First-principles data

Task: estimate the PBEsol ΔSCF on r2SCAN geometries result for substitutional W on the In site paired with a F interstitial in monoclinic InGaZnO<sub>4</sub> (space group P2/m) (Ga and Zn ordered in rows, charge +2, on the In site with 6 O at 2.17 to 2.23 Å, atom: O with 1 W at 1.75 Å, 1 Zn at 2.08 Å and 1 F at 2.24 Å, 1.8 Å from the defect) (remark: such values missed their lab check).
Answer: ΔE<sub>B</sub>(O 1s) relative to the same site in the perfect lattice 1.11 eV and O 1s core-level binding energy shift relative to the average over O sites in the perfect crystal 0.88 eV

Q: What does ωB97X-D3(BJ) give for gaseous SiF3(NCO)⁺ (doublet, cation of: trifluoro(isocyanato)silane)?
A: The ZPE correction is 0.588 eV and the highest vibrational frequency in the harmonic approximation is 1919 cm^-1.

Task: estimate the vdW-DF2 result for octafluorocyclobutane adsorbed on bare Mo(110) (coverage 0.89 per nm², intact) (remark: the same calculation in r2SCAN+rVV10 missed its lab check).
Answer: binding energy to the surface (negative if bound) -0.32 eV

Q: What does RPBE on rescaled rev-vdW-DF2 geometries give for N in place of one Ti atom 4.2 Å below the TiN(100) surface (relaxed N position: off-site) (remark: the same calculation in rev-vdW-DF2 missed its lab check on pure metals; run without spin, though it may be magnetic)?
A: The substitution energy of N for Ti (N referenced to gas-phase NH<sub>3</sub> minus 3/2 H<sub>2</sub>, Ti to solid Ti) is 7.50 eV.

Task: estimate the ωB97M-V//ωB97X-D3(BJ) result for gaseous MoCl2(NCMe)2 (name: bis(acetonitrile)dichloromolybdenum).
Answer: Mo 4d AO contribution to the ionized MO (vertical ionization) 70 %, Cl 3p AO contribution to the ionized MO (vertical ionization) 28 % and r<sub>rms</sub> (ionized orbital, vertical ionization) 1.6 Å

Task: estimate the transition-state theory on optB88-vdW//r2SCAN+rVV10 result for the reaction [C5H13O2Si]* + Mo(PhEt)2 → [C5H13O2Si]Mo(PhEt)* + PhEt (Mo(PhEt)2 = bis(ethylbenzene)molybdenum) at a full inhibitor layer of trimethoxy(propyl)silane (bound by Si(nPr)(OMe)3 + H* → SiC5H13O2* + CH4O; 2.8 per nm²) on a-SiO<sub>2</sub> with an OH site density of 4.1 sites/nm² (1.45 nm² periodic slab, gas held at 10 Pa) (remark: not checked against measurements; from a constrained structure, not a true saddle; one patch of a glass that a learned potential made; the slab has a lower form; with estimated vibrations).
Answer: k<sub>B</sub> T² d ln k/dT for the reaction from the adsorbed state at 250 °C 2.82 eV, log k (base 10, k in s⁻¹) for the surface reaction from the adsorbed state at 250 °C -14.4 and log10 of the reactive sticking probability at 250 °C -24.6

Q: What does HSE06 on r2SCAN geometries give for an In atom (bonded to 5 O; 3.89 Å from the defect) at an O vacancy (charge +2; the missing O was bonded to 3 In and 1 Zn; nearest metals Zn at 2.1 Å, In at 2.2 Å, In at 2.3 Å, In at 2.3 Å and Ga at 3.4 Å) in amorphous In-Ga-Zn oxide (In:Ga:Zn = 10:1:1) (remark: such values missed their lab check, which had only other elements; a learned potential made the glass)?
A: The ¹¹⁵In quadrupole coupling C_Q (eQV_zz/h) is -334 MHz.

Q: What does HSE06 on r2SCAN geometries give for a Zn atom (neighbours O at 1.96, 1.97, 1.98 and 2.01 Å; nearest metal Zn at 2.75 Å; 4.77 Å from the defect) at an O vacancy (charge +1; the missing O was bonded to 2 Ga and 2 Zn; nearest metals Ga at 1.8 Å, Ga at 1.8 Å, Zn at 2.3 Å, Zn at 2.4 Å and Zn at 3.5 Å) in amorphous gallium-zinc oxide (1:1 Ga:Zn) (remark: a learned potential made the glass; this form is never the stable one in HSE06)?
A: The s-projected atomic spin population (PAW sphere) is 0.003 electrons, the p spin population ρ<sub>p</sub> inside the atom's PAW sphere is 0.002 electrons and the d-orbital spin population in the atom's PAW sphere is 0.001 electrons.